{"compound": "trigonal ordered Sn0.5Ge0.5", "space_group": "#156", "system": "neutral copper interstitial, cell size N_atoms = 24", "method": "GGA-PBEsol", "largest shift of a host atom [Å]": 0.051}
{"compound": "monoclinic ordered Sn0.75Si0.25O2", "space_group": "#12", "system": "neutral vacant oxygen site (next to 1 Si), cell size N_atoms = 36", "method": "GGA-PBE", "largest shift of a host atom [Å]": 0.392}
{"compound": "orthorhombic ordered Zr0.5Ti0.5H", "space_group": "#47", "system": "neutral carbon interstitial, cell size N_atoms = 32", "method": "GGA-PBEsol", "largest shift of a host atom [Å]": 0.138}
{"compound": "rhombohedral NiRu", "space_group": "#166", "system": "neutral boron interstitial, cell size N_atoms = 32", "method": "GGA-PBEsol", "largest shift of a host atom [Å]": 0.278}
{"compound": "trigonal Cd3Hg3SSe5", "space_group": "#156", "system": "neutral sulfur self-interstitial, cell size N_atoms = 36", "method": "r²SCAN", "largest shift of a host atom [Å]": 1.415}
{"compound": "orthorhombic AsIn6P5", "space_group": "#21", "system": "neutral hydrogen interstitial, cell size N_atoms = 24", "method": "r²SCAN", "largest shift of a host atom [Å]": 0.477}
{"compound": "TaSiC2", "space_group": "P63mc", "system": "neutral C interstitial, 32-atom cell", "method": "GGA-PBE", "largest shift of a host atom [Å]": 0.421}
{"compound": "trigonal ordered HgS0.5Se0.5", "space_group": "#156", "system": "neutral oxygen interstitial, 36-atom supercell at -0.75% (0001) epitaxial strain", "method": "GGA-PBE", "largest shift of a host atom [Å]": 0.744}
{"compound": "vacancy-ordered double perovskite cesium hexachlorostannate(IV)", "system": "neutral hydrogen interstitial, cell size N_atoms = 36", "method": "GGA-PBE", "largest shift of a host atom [Å]": 0.797}
{"compound": "2H-copper(I) aluminate", "system": "neutral fluorine interstitial, cell size N_atoms = 32", "method": "GGA-PBE", "largest shift of a host atom [Å]": 0.259}
{"compound": "4H-germanium", "space_group": "#194", "system": "neutral hydrogen interstitial, cell size N_atoms = 72", "method": "GGA-PBEsol", "largest shift of a host atom [Å]": 0.446}
{"compound": "In2Al2PAs3", "space_group": "R3m", "system": "neutral O interstitial, 32-atom cell", "method": "DFT-LDA", "largest shift of a host atom [Å]": 0.431}
{"compound": "2H-tungsten diselenide", "system": "neutral hydrogen interstitial, cell size N_atoms = 24", "method": "PBE+D3(BJ)", "largest shift of a host atom [Å]": 0.087}
{"compound": "NaH", "space_group": "I4/mmm", "system": "neutral O interstitial, under +1% of biaxial strain in the (001) plane, 32-atom cell", "method": "GGA-PBE", "largest shift of a host atom [Å]": 0.991}
{"compound": "rhombohedral BInPSb", "space_group": "#160", "system": "neutral vacant boron site, cell size N_atoms = 28", "method": "r²SCAN", "largest shift of a host atom [Å]": 0.473}
{"compound": "hexagonal S2SnTa", "space_group": "#194", "system": "neutral carbon interstitial, cell size N_atoms = 32", "method": "GGA-PBE", "largest shift of a host atom [Å]": 1.252}
{"compound": "hexagonal WN (tungsten mononitride)", "space_group": "#186", "system": "neutral nitrogen self-interstitial, cell size N_atoms = 36", "method": "GGA-PBEsol", "largest shift of a host atom [Å]": 1.438}
{"compound": "zinc-blende indium(III) phosphide", "space_group": "#216", "system": "neutral oxygen interstitial, cell size N_atoms = 32", "method": "GGA-PBEsol", "largest shift of a host atom [Å]": 0.526}
{"compound": "trigonal MgGeN2 (magnesium germanium nitride)", "space_group": "#156", "system": "neutral antisite magnesium on the germanium sublattice, cell size N_atoms = 36", "method": "GGA-PBEsol", "largest shift of a host atom [Å]": 0.180}
{"compound": "Si", "space_group": "Ia-3", "system": "neutral Si interstitial, 32-atom cell", "method": "GGA-PBE", "largest shift of a host atom [Å]": 0.759}
{"compound": "trigonal Bi3GeSbTe7", "space_group": "#156", "system": "neutral antimony self-interstitial, cell size N_atoms = 36", "method": "rVV10", "largest shift of a host atom [Å]": 0.459}
{"compound": "tetragonal ZrSiS (zirconium silicon sulfide)", "space_group": "#129", "system": "neutral sulfur self-interstitial, cell size N_atoms = 24", "method": "r²SCAN", "largest shift of a host atom [Å]": 1.478}
{"compound": "orthorhombic LiCl (lithium chloride)", "space_group": "#71", "system": "neutral chlorine self-interstitial, 54-atom supercell at +1.5% (110) epitaxial strain", "method": "GGA-PBEsol", "largest shift of a host atom [Å]": 0.764}
{"compound": "orthorhombic MnS (manganese monosulfide)", "space_group": "#36", "system": "neutral manganese self-interstitial, cell size N_atoms = 32", "method": "GGA-PBE", "largest shift of a host atom [Å]": 0.121}
{"compound": "zinc-blende cadmium telluride", "system": "neutral cadmium self-interstitial, cell size N_atoms = 32", "method": "GGA-PBEsol", "largest shift of a host atom [Å]": 0.088}
{"compound": "trigonal HgNPSn", "space_group": "#156", "system": "neutral tin self-interstitial, cell size N_atoms = 36", "method": "GGA-PBE", "largest shift of a host atom [Å]": 1.474}
{"compound": "hexagonal CsMgCl3", "space_group": "P63/mmc", "system": "neutral Cu interstitial, 30-atom cell", "method": "r²SCAN", "largest shift of a host atom [Å]": 0.298}
{"compound": "InGaAl2Se6", "space_group": "R3", "system": "neutral In interstitial, 30-atom cell", "method": "r²SCAN", "largest shift of a host atom [Å]": 0.550}
{"compound": "orthorhombic ordered Hf0.25Zr0.75O2", "space_group": "#25", "system": "neutral vacant oxygen site (site 2 of 6), cell size N_atoms = 24", "method": "GGA-PBEsol", "largest shift of a host atom [Å]": 0.190}
{"compound": "Mg2Zn3O5", "space_group": "Imm2", "system": "neutral O interstitial, 30-atom cell", "method": "GGA-PBEsol", "largest shift of a host atom [Å]": 0.736}
{"compound": "Ga3AsSb2", "space_group": "P3m1", "system": "neutral H interstitial, 24-atom cell", "method": "GGA-PBEsol", "largest shift of a host atom [Å]": 0.484}
{"compound": "AlB2-type yttrium diboride", "system": "neutral hydrogen interstitial, cell size N_atoms = 24", "method": "r²SCAN", "largest shift of a host atom [Å]": 0.064}